Calculated properties

Task: estimate the r²SCAN+SOC result for Lu2O2(CO3) (space group Fmm2).
Answer: spin splitting of the valence band 2 meV and conduction band spin-splitting energy 26 meV

Task: estimate the r²SCAN+SOC result for Ba3Sc2O5Br2 (space group I4/mmm).
Answer: spin splitting of the valence band 0.00 meV, valence-band linear Rashba/Dresselhaus spin-splitting coefficient 0.00 eV Å, conduction band spin-splitting energy 0.00 meV and linear spin-splitting coefficient of the conduction band 0.00 eV Å

Task: estimate the r²SCAN+SOC result for Rb3Na3CdBr8 (space group R-3m).
Answer: spin splitting of the valence band 0.00 meV, valence-band linear Rashba/Dresselhaus spin-splitting coefficient 0.00 eV Å, conduction band spin-splitting energy 0.00 meV and linear spin-splitting coefficient of the conduction band 0.00 eV Å

Q: What does r²SCAN+SOC give for ZnAlON (space group Pmc21)?
A: The spin splitting of the valence band is 0.00 meV and the conduction band spin-splitting energy is 0.00 meV.

Task: estimate the r²SCAN+SOC result for C10H22O2 (space group P21/c).
Answer: spin splitting of the valence band 0.00 meV, valence-band linear Rashba/Dresselhaus spin-splitting coefficient 0.00 eV Å, conduction band spin-splitting energy 0.00 meV and linear spin-splitting coefficient of the conduction band 0.00 eV Å

Q: What does r²SCAN+SOC give for C6H13N15O5 (space group P-1)?
A: The spin splitting of the valence band is 0.00 meV, the valence-band linear Rashba/Dresselhaus spin-splitting coefficient is 0.00 eV Å, the conduction band spin-splitting energy is 0.00 meV and the linear spin-splitting coefficient of the conduction band is 0.00 eV Å.

Q: What does r²SCAN+SOC give for C13H13ClN2O2 (space group P21)?
A: The spin splitting of the valence band is 0.00 meV and the conduction band spin-splitting energy is 0.00 meV.

Q: What does r²SCAN+SOC give for Lu2O3 (space group R-3c)?
A: The spin splitting of the valence band is 0.00 meV, the valence-band linear Rashba/Dresselhaus spin-splitting coefficient is 0.00 eV Å, the conduction band spin-splitting energy is 0.00 meV and the linear spin-splitting coefficient of the conduction band is 0.00 eV Å.

Q: What does r²SCAN+SOC give for CuAlBrCl3 (space group P1)?
A: The spin splitting of the valence band is 0.00 meV and the conduction band spin-splitting energy is 0.00 meV.

Q: What does r²SCAN+SOC give for LaAuS2 (space group P21/m)?
A: The spin splitting of the valence band is 0.00 meV, the valence-band linear Rashba/Dresselhaus spin-splitting coefficient is 0.00 eV Å, the conduction band spin-splitting energy is 0.00 meV and the linear spin-splitting coefficient of the conduction band is 0.00 eV Å.

Q: What does r²SCAN+SOC give for KYSnBr6 (space group P-31c)?
A: The spin splitting of the valence band is 0.00 meV, the valence-band linear Rashba/Dresselhaus spin-splitting coefficient is 0.00 eV Å, the conduction band spin-splitting energy is 0.00 meV and the linear spin-splitting coefficient of the conduction band is 0.00 eV Å.

Task: estimate the r²SCAN+SOC result for BeHCl (space group Cmc21).
Answer: spin splitting of the valence band 0.00 meV and conduction band spin-splitting energy 0.00 meV

Q: What does r²SCAN+SOC give for CsHgScBr6 (space group P312)?
A: The spin splitting of the valence band is 19 meV, the valence-band linear Rashba/Dresselhaus spin-splitting coefficient is 0.09 eV Å, the conduction band spin-splitting energy is 0.00 meV and the linear spin-splitting coefficient of the conduction band is 0.07 eV Å.

Task: estimate the r²SCAN+SOC result for SeBrCl3 (space group Cc).
Answer: spin splitting of the valence band 6 meV, valence-band linear Rashba/Dresselhaus spin-splitting coefficient 0.11 eV Å and conduction band spin-splitting energy 9 meV

Q: What does r²SCAN+SOC give for ordered Cs0.5K0.5Au (space group Amm2)?
A: The spin splitting of the valence band is 160 meV and the conduction band spin-splitting energy is 48 meV.

Task: estimate the r²SCAN+SOC result for Sr2BiSbO6 (space group P21/c).
Answer: spin splitting of the valence band 0.00 meV, valence-band linear Rashba/Dresselhaus spin-splitting coefficient 0.00 eV Å, conduction band spin-splitting energy 0.00 meV and linear spin-splitting coefficient of the conduction band 0.00 eV Å

Q: What does r²SCAN+SOC give for Ba2NbN3 (space group C2/c)?
A: The spin splitting of the valence band is 0.00 meV, the valence-band linear Rashba/Dresselhaus spin-splitting coefficient is 0.00 eV Å, the conduction band spin-splitting energy is 0.00 meV and the linear spin-splitting coefficient of the conduction band is 0.00 eV Å.

Task: estimate the r²SCAN+SOC result for KTlAl2Br8 (space group R-3).
Answer: spin splitting of the valence band 0.00 meV, valence-band linear Rashba/Dresselhaus spin-splitting coefficient 0.00 eV Å, conduction band spin-splitting energy 0.00 meV and linear spin-splitting coefficient of the conduction band 0.00 eV Å

Q: What does r²SCAN+SOC give for PaCl4F (space group I4/m)?
A: The spin splitting of the valence band is 0.00 meV, the valence-band linear Rashba/Dresselhaus spin-splitting coefficient is 0.00 eV Å, the conduction band spin-splitting energy is 0.00 meV and the linear spin-splitting coefficient of the conduction band is 0.00 eV Å.

Task: estimate the r²SCAN+SOC result for CaAlCl5 (space group C2/c).
Answer: spin splitting of the valence band 0.00 meV, valence-band linear Rashba/Dresselhaus spin-splitting coefficient 0.00 eV Å, conduction band spin-splitting energy 0.00 meV and linear spin-splitting coefficient of the conduction band 0.00 eV Å

Task: estimate the r²SCAN+SOC result for K3NaSn3Se8 (space group P4/nbm).
Answer: spin splitting of the valence band 0.00 meV, valence-band linear Rashba/Dresselhaus spin-splitting coefficient 0.00 eV Å, conduction band spin-splitting energy 0.00 meV and linear spin-splitting coefficient of the conduction band 0.00 eV Å

Q: What does r²SCAN+SOC give for C9H13N3O4 (space group P-1)?
A: The spin splitting of the valence band is 0.00 meV, the valence-band linear Rashba/Dresselhaus spin-splitting coefficient is 0.00 eV Å, the conduction band spin-splitting energy is 0.00 meV and the linear spin-splitting coefficient of the conduction band is 0.00 eV Å.

Q: What does r²SCAN+SOC give for AcTeI (space group Pmmn)?
A: The spin splitting of the valence band is 0.00 meV, the valence-band linear Rashba/Dresselhaus spin-splitting coefficient is 0.00 eV Å, the conduction band spin-splitting energy is 0.00 meV and the linear spin-splitting coefficient of the conduction band is 0.00 eV Å.

Task: estimate the r²SCAN+SOC result for FrRbH2 (space group P4/mmm).
Answer: spin splitting of the valence band 0.00 meV, valence-band linear Rashba/Dresselhaus spin-splitting coefficient 0.00 eV Å, conduction band spin-splitting energy 0.00 meV and linear spin-splitting coefficient of the conduction band 0.00 eV Å

Task: estimate the r²SCAN+SOC result for SiSeS (space group Ima2).
Answer: spin splitting of the valence band 27 meV and conduction band spin-splitting energy 3 meV

Task: estimate the r²SCAN+SOC result for MgAl2O4 (space group Imma).
Answer: spin splitting of the valence band 0.00 meV, valence-band linear Rashba/Dresselhaus spin-splitting coefficient 0.00 eV Å, conduction band spin-splitting energy 0.00 meV and linear spin-splitting coefficient of the conduction band 0.00 eV Å

Task: estimate the r²SCAN+SOC result for AgPS4 (space group P-1).
Answer: spin splitting of the valence band 0.00 meV, valence-band linear Rashba/Dresselhaus spin-splitting coefficient 0.00 eV Å, conduction band spin-splitting energy 0.00 meV and linear spin-splitting coefficient of the conduction band 0.00 eV Å

Q: What does r²SCAN+SOC give for C8H14INO2Si (space group P21)?
A: The spin splitting of the valence band is 0.00 meV and the conduction band spin-splitting energy is 0.00 meV.

Task: estimate the r²SCAN+SOC result for Sr2Zn(SeO3)3 (space group P-1).
Answer: spin splitting of the valence band 0.00 meV, valence-band linear Rashba/Dresselhaus spin-splitting coefficient 0.00 eV Å, conduction band spin-splitting energy 0.00 meV and linear spin-splitting coefficient of the conduction band 0.00 eV Å

Task: estimate the r²SCAN+SOC result for KSrNbSe4 (space group P21/m).
Answer: spin splitting of the valence band 0.00 meV, valence-band linear Rashba/Dresselhaus spin-splitting coefficient 0.00 eV Å, conduction band spin-splitting energy 0.00 meV and linear spin-splitting coefficient of the conduction band 0.00 eV Å

Task: estimate the r²SCAN+SOC result for C16H20N2 (space group P21/c).
Answer: spin splitting of the valence band 0.00 meV, valence-band linear Rashba/Dresselhaus spin-splitting coefficient 0.00 eV Å, conduction band spin-splitting energy 0.00 meV and linear spin-splitting coefficient of the conduction band 0.00 eV Å

Task: estimate the r²SCAN+SOC result for ZrAs2O7 (space group Pnnm).
Answer: spin splitting of the valence band 0.00 meV, valence-band linear Rashba/Dresselhaus spin-splitting coefficient 0.00 eV Å, conduction band spin-splitting energy 0.00 meV and linear spin-splitting coefficient of the conduction band 0.00 eV Å